{"formula": "low-k organosilicate glass (SiCOH) with a 2:3 CH3:Si ratio (Si₂₇C₁₈O₄₅H₅₄ supercell)", "case": "reaction Si-O + H2O → Si-OH + H-O of one molecule with one Si-O bond, for one representative 1.62 Å Si–O bond, attacked Si coordinated by 3 O and 1 C, leaving O by 2 Si, Si–O–Si angle 150°", "xc": "r2SCAN+rVV10", "remark": "this method missed its lab check on reaction energies; the glass is a bond-switching model", "free energy of reaction (each gas at 1 bar, 25 °C) [eV]": 0.63, "free energy of reaction (each gas at 1 bar, 400 °C) [eV]": 1.24, "free energy of reaction (each gas at 1 bar, 900 °C) [eV]": 2.02}
{"formula": "Ga-Zn-O in the amorphous phase (Ga:Zn at. ratio 1:1)", "case": "Ga atom (with a share of the trapped electrons; neighbours O at 1.88, 1.92 and 2.00 Å; nearest metal Ga at 2.41 Å; 2.68 Å from the defect) at interstitial H (charge -1; as a hydroxyl; nearest metals Ga at 2.4 Å, Ga at 2.5 Å, Zn at 2.5 Å, Ga at 2.7 Å and Ga at 2.9 Å)", "xc": "LAK ΔSCF on r2SCAN geometries", "remark": "not checked against measurements; a learned potential made the glass; metals trap two of the electrons, and in HSE06 such forms are almost never as stable as charge +1; includes a lasting rearrangement of the glass; without the cell's charged background, about 0.2 eV higher per unit of positive charge", "core-level Ga 2p binding-energy shift (relative to its element's mean in the defect-free film) [eV]": -0.28}
{"formula": "the reaction Al(CH3CH(CH2)CH3)2(Me-amd)* → Al(CH3CH(CH2)CH3)2* + Me-amd* on Al/Ir-terminated IrAl(110)", "case": "Me-amd: N,N'-dimethylacetamidinate", "xc": "rev-vdW-DF2", "remark": "this method missed its lab check; the saddle has no imaginary mode on a rigid slab", "activation barrier from the adsorbed reactant [eV]": 0.12, "energy of the transition state relative to the gas-phase reactant [eV]": -2.21}
{"formula": "5-atom Ag cluster on CH₃-terminated Si(111), with one CH₃ per top-layer Si atom", "case": "lowest-energy isomer identified, without surface reaction", "xc": "r2SCAN+rVV10", "remark": "this method missed its lab check; the program warned about an electronic state", "binding energy per atom against isolated adatoms (positive if bound) [eV]": 1.30, "energy to detach one atom as an isolated adatom [eV]": 1.72, "energy per atom relative to the bulk metal [eV]": 1.62, "binding energy per atom against free atoms (positive if bound) [eV]": 1.56, "energy to split into adsorbed clusters of 3 and 2 atoms [eV]": 2.00}